First-principles data

SrNi5P2 (Immm, no. 71) by DFT-r2SCAN -> crystal density 6.77 g/cm3, decomposition energy (negative if stable) 44 meV atom⁻¹, cohesive energy per atom 4.55 eV atom⁻¹, density of states at the Fermi level 0.67 per eV per atom
La2C3 (I-43d) by DFT-r2SCAN -> crystal density 6.05 g/cm3, decomposition energy (negative if stable) 15 meV atom⁻¹, cohesive energy per atom 6.44 eV atom⁻¹, density of states at the Fermi level 0.46 per eV per atom [expt.: density = 6.078 g/cm³ (X-ray)]
AuSeO3 (P-1, no. 2) by r²SCAN+rVV10 -> crystal density 7.07 g/cm3, decomposition energy (negative if stable) 33 meV atom⁻¹, cohesive energy per atom 3.51 eV atom⁻¹
Hg3HfTe2Cl6 (P21/c, no. 14) by r²SCAN+rVV10 -> crystal density 5.97 g/cm3, decomposition energy (negative if stable) -47 meV atom⁻¹, cohesive energy per atom 3.09 eV atom⁻¹
olivine Mn2GeS4 by DFT-r2SCAN -> crystal density 3.64 g/cm3, decomposition energy (negative if stable) -2 meV atom⁻¹, cohesive energy per atom 3.98 eV atom⁻¹ [expt.: density = 3.59 g/cm³ (orthorhombic, calculated from X-ray cell)]
Ti3Mo2Si3 (Amm2, no. 38) by DFT-r2SCAN -> crystal density 5.91 g/cm3, decomposition energy (negative if stable) 93 meV atom⁻¹, cohesive energy per atom 5.54 eV atom⁻¹, density of states at the Fermi level 0.59 per eV per atom
Bi2NiO6 (P312, no. 149) by r²SCAN+U -> crystal density 8.16 g/cm3, decomposition energy (negative if stable) 92 meV atom⁻¹
RaNb8O14 (Pbam, no. 55) by DFT-r2SCAN -> crystal density 6.84 g/cm3, decomposition energy (negative if stable) 7 meV atom⁻¹, cohesive energy per atom 6.79 eV atom⁻¹
ordered Hg0.25Cd0.75O (Pmn21, no. 31) by DFT-r2SCAN -> crystal density 7.53 g/cm3, decomposition energy (negative if stable) 113 meV atom⁻¹, cohesive energy per atom 2.82 eV atom⁻¹
Sc2SBr2 (R-3m) by r²SCAN+D4 -> crystal density 4.10 g/cm3, decomposition energy (negative if stable) -36 meV atom⁻¹, density of states at the Fermi level 0.38 per eV per atom
CaMnGe (P4/nmm, no. 129) by DFT-r2SCAN -> crystal density 4.34 g/cm3, decomposition energy (negative if stable) -94 meV atom⁻¹, cohesive energy per atom 3.69 eV atom⁻¹
La2Pt3P (Fmmm) by DFT-r2SCAN -> crystal density 11.20 g/cm3, decomposition energy (negative if stable) 27 meV atom⁻¹, cohesive energy per atom 6.05 eV atom⁻¹, density of states at the Fermi level 0.39 per eV per atom
BaIrSi (P4/nmm, no. 129) by optB86b-vdW -> crystal density 7.34 g/cm3, decomposition energy (negative if stable) -21 meV atom⁻¹, density of states at the Fermi level 0.77 per eV per atom
ScNbNi2Ge2 (R3m) by DFT-r2SCAN -> crystal density 6.97 g/cm3, decomposition energy (negative if stable) -6 meV atom⁻¹, cohesive energy per atom 5.28 eV atom⁻¹
Ra3Lu4O9 (R-3, no. 148) by DFT-r2SCAN -> crystal density 9.52 g/cm3, decomposition energy (negative if stable) -41 meV atom⁻¹, cohesive energy per atom 6.38 eV atom⁻¹
BaLaO (P4/nmm) by DFT-r2SCAN -> crystal density 4.13 g/cm3, cohesive energy per atom 4.96 eV atom⁻¹, density of states at the Fermi level 0.64 per eV per atom